Formula  Symmetry  System  Method  Density of states within about 0.4 eV of the Fermi level [states/eV per atom]
ThSb₂  Cmme  neutral vacancy on the Th sublattice, under +1.5% of biaxial strain in the (110) plane, 24-atom cell  DFT (PBEsol)  0.659
Hf₂AlTiC₄  Pmmm  -  PBEsol+SOC  0.284
RhPtO₄  Cmmm  Bi on the Rh site, 1 in 4  optB88-vdW  0.550
Ba₂IrO₄  I4/mmm  -  DFT-LDA  0.425
In₃NPAs  P3m1  C on the N site, 1 in 4  DFT (PBE)  0.150
VWN₂  Pmm2  -  DFT (PBEsol)  0.441
VCrAs₂  Pmc2₁  -  r2SCAN meta-GGA  0.746
ordered Ta₀.₅Nb₀.₅N  Cm  neutral vacancy on the Nb sublattice (6-fold site), 24-atom cell  DFT (PBE)  0.248
RuNi₃Si₈  Cmmm  -  r2SCAN meta-GGA  0.223
WGe₂SiO₈  Immm  -  DFT (PBE)  0.231
CaPd₅  P6/mmm  Au on the Pd site (8-fold site), 1 in 30  r2SCAN meta-GGA  0.766
ordered Si₀.₅Sn₀.₅  R-3m  Ga on the Si site, 1 in 14  DFT (PBEsol)  0.211